monoclinic La3AuC (lanthanum gold carbide) (#11) by r2SCAN meta-GGA => mean interband ε2 from 800 to 2500 nm 31